Calculated properties

## the gas-phase reaction Si(CH3)3(NHSi(CH3)3) + cyclo[OSiH2OSiH2] → Si(CH3)3(NHSiH2OSiH2OSi(CH3)3), second reactant: a molecular model of a siloxane ring of two Si; surface modeled: silica
ωB97X-D3(BJ) results
Hirshfeld charge on the less positive Si at the reaction site in the product: 0.44 e
Hirshfeld charge on the more positive Si at the reaction site in the product: 0.45 e

## bimolecular gas-phase insertion step SiF<sub>2</sub> + SiH<sub>2</sub>Cl<sub>2</sub> → SiH<sub>2</sub>ClSiClF<sub>2</sub>
ωB97X-D3(BJ) results
Hirshfeld charge on the less positive Si at the reaction site in the product: 0.27 e
Hirshfeld charge on the more positive Si at the reaction site in the product: 0.41 e

## gas-phase reaction SiCl(CH3)3 + cyclo[OSiH2OSiH2] → Si(CH3)3(OSiH2OSiH2Cl), second reactant: a molecular model of a siloxane ring of two Si; surface modeled: silica
ωB97X-D3(BJ) results
Hirshfeld charge on the less positive Si at the reaction site in the product: 0.43 e
Hirshfeld charge on the more positive Si at the reaction site in the product: 0.45 e

## the gas-phase reaction Si(CH3)2(N(CH3)2)2 + cyclo[CH2SiH2CH2SiH2] → Si(CH3)2(N(CH3)2)(CH2SiH2CH2SiH2N(CH3)2), second reactant: a molecular model of a carbosilane ring of two Si; surface modeled: a low-k organosilicate
ωB97X-D3(BJ) results
Hirshfeld charge on the less positive Si at the reaction site in the product: 0.36 e
Hirshfeld charge on the more positive Si at the reaction site in the product: 0.41 e